Computed values

HSE06+D3(BJ) predicts that In2Ga6AsSe7 (P1) (large pair separation) (remark: doubtful: it includes the strain energy of another functional's geometry) has an interaction energy of the pair (negative for attraction) of -0.220 eV.
SG4 predicts that Sc4Nb6Ge5As (P1) (dopant pair: middle) (remark: doubtful: it includes the strain energy of another functional's geometry) has an interaction energy of the pair (negative for attraction) of -0.030 eV.
MS0 gives Ge3Bi12Si2Te19 (P31m) (large pair separation) (remark: doubtful: it includes the strain energy of another functional's geometry) an interaction energy of the pair (negative for attraction) of -0.501 eV.
DFT-HSE06 predicts that Co25Pb2 (R-3m) (large pair separation) (remark: doubtful: it includes the strain energy of another functional's geometry) has an interaction energy of the pair (negative for attraction) of -0.772 eV.
MACE-MPA-0 (machine-learned potential) gives Mg25Mn2Se27 (Imm2) (short dopant–dopant distance) an interaction energy of the pair (negative for attraction) of 0.045 eV.
CHGNet 0.3.0 (machine-learned potential) gives Zn8CS7 (Cm) (short dopant–dopant distance) an interaction energy of the pair (negative for attraction) of 0.189 eV.
r2SCAN+SOC gives Cd6SnSi5P9As3 (P1) (short dopant–dopant distance) (remark: doubtful: it includes the strain energy of another functional's geometry) an interaction energy of the pair (negative for attraction) of 0.035 eV.
DFT-r2SCAN predicts that Li12Cu3Se2Br13 (Cm) (large pair separation) (remark: doubtful: the reference from which the result counts may be unsound) has an interaction energy of the pair (negative for attraction) of 1.968 eV.
DFT-HSE06 gives La6Sc3Pd2Ir10Sb9 (P2) (far pair) (remark: doubtful: it includes the strain energy of another functional's geometry) an interaction energy of the pair (negative for attraction) of 0.069 eV.
r2SCAN+rVV10 predicts that Sr4Pt2Cu6PbAs7 (C2) (short dopant–dopant distance) (remark: doubtful: the cells may differ in a second way, such as a distortion that only some of them made, so their differences needn't come from the stated change) has an interaction energy of the pair (negative for attraction) of -0.107 eV.
DFT-PBEsol gives CoSi31 (P1) (large pair separation) (remark: doubtful: a label or description may not fit the structure that was computed) an interaction energy of the pair (negative for attraction) of 0.377 eV.
r2SCAN+D3(BJ) gives Zr2Sn4S5ClSe6 (P3m1) (dopant pair: middle) an interaction energy of the pair (negative for attraction) of 0.133 eV.
PBEsol+D3(BJ) gives Ba4Te2PS7 (P1) (short dopant–dopant distance) (remark: doubtful: it includes the strain energy of another functional's geometry) an interaction energy of the pair (negative for attraction) of -4.591 eV.
DFT-r2SCAN gives Cu4Zn2Sn2CSe7 (Cm) (dopant pair: middle) an interaction energy of the pair (negative for attraction) of 0.129 eV.
DFT-r2SCAN predicts that Ga3Al2B10P15 (P1) (short dopant–dopant distance) (remark: doubtful: the reference from which the result counts may be unsound) has an interaction energy of the pair (negative for attraction) of 0.138 eV.
DFT-PBEsol gives B24C5As (Cm) (large pair separation) an interaction energy of the pair (negative for attraction) of -0.372 eV.